Computed values

formula	system	functional	remark	log10 of the uptake rate on Ru(0001) over that on H-terminated SiC (150 °C)	log10 of the uptake rate on Ru(0001) over that on H-terminated SiC (250 °C)	log10 of the uptake rate on Ru(0001) over that on H-terminated SiC (350 °C)
bare Ru(0001) versus 4H-SiC(0001), with one H on each top Si atom	initial uptake of bis(ethylcyclopentadienyl)ruthenium after the inhibitor (dimethylamino)trimethylsilane (100 Pa; a layer with a one-molecule gap in each cell wherever it stays), precursor pressure of 10 Pa	transition-state theory on rev-vdW-DF2//r²SCAN+rVV10 (no better than guessing on published processes)	this method missed its lab check on sticking probabilities; first steps on ideal surfaces, not a film's selectivity; this approach missed its lab check on selectivity; uptake on H-terminated SiC is rough; uptake on Ru(0001) may be too high	37.3	31.0	26.7